Simulation summary

| Compound | Case | Theory | Remark | Result |
|---|---|---|---|---|
| non-crystalline Si3N4 with 4.3 surface NH2 and 4.3 surface NH per square nanometer | reaction N-H* + MoO2Cl2 → N-MoO2Cl* + HCl at a full inhibitor layer of benzenethiol (bound by PhSH + NH2* → C6H5S* + NH3; 3.4 per nm²), less one molecule per cell,, surface cell area 1.16 nm² | r²SCAN+rVV10 | not checked against measurements; its edge-sharing tetrahedra may be unusually reactive; one patch of a glass that a learned potential made; the slab has a lower form | transition-state energy (relative to the separated reactants) 0.31 eV; activation barrier (from the adsorbed state) 1.34 eV |
| the gas-phase dissociative ionization e⁻ + FeCl2(CO) → FeCl(CO) + Cl⁺ + 2 e⁻ | - | CCSD(T)//ωB97X-D3(BJ) | not checked against measurements | thermochemical threshold energy at 0 K 16.54 eV |
| the aqueous conversion of [B(C4H4O6)(OH)2]⁻ (tetrahedral, singlet, ligand bound by 1 alcohol O and 1 carboxyl O, protonated at alcohol O and carboxyl O) to [B(C4H3O6)(OH)]⁻ (trigonal planar, singlet, ligand bound by 2 alcohol O, protonated at carboxyl O) | balanced by liquid water; ligand, in any protonation state: L-tartrate | ωB97M-V/SMD//B3LYP-D4 with no outer waters | not checked against measurements | standard Gibbs energy change at 25 °C 0.0 kJ/mol |
| uncharged aqueous species [Cu(C6H6O7)(H2O)3] | octahedral, doublet, ligand bound by 1 alcohol OH and 2 carboxyl O, protonated at carboxyl O and coordinated alcohol O; ligand, in any protonation state: citrate | ωB97M-V/SMD//B3LYP-D4 with no outer waters | - | Wiberg bond order from Cu to the ligand's carboxyl O 0.23; Wiberg bond order from Cu to the ligand's alcohol OH 0.06; lowest Wiberg bond order from Cu to water 0.06; highest Wiberg bond order from Cu to water 0.15 |